AlCo2Fe [Cmmm, No. 65]; PET-OMat-S (machine-learned potential); energy per atom referenced to the Cmmm-ordered phase with 50% unlike pairs -1.532 meV/atom